{"formula": "NbIr", "sg": "Pmma", "case": "Ta substituting for Nb (site 1 of 2), 1 in 12", "xc": "r2SCAN meta-GGA", "DOS near E_F (about ±0.4 eV) [states/eV per atom]": 0.814}
{"formula": "Ca2Co3O5", "sg": "Cmmm, no. 65", "xc": "r2SCAN meta-GGA", "net magnetization [μB/atom]": 0.63}
{"formula": "Ag2SnTe3", "sg": "Cc", "case": "Sb substituting for Te (site 3 of 3), 5.56% Sb", "xc": "HSE06 hybrid DFT", "theoretical widest DOS gap near the Fermi level E_F [eV]": 0.281, "theoretical energy gap between occupied and unoccupied states [eV]": 0.000, "observed": "undoped Ag2SnTe3 (phase not stated): band gap 0.08 eV (electrical)"}
{"formula": "Zr2AuZn (110) surface", "sg": "P4/mmm, no. 123", "case": "4.4 Å thick film", "xc": "HSE06 hybrid DFT", "workfunction [eV]": 3.82}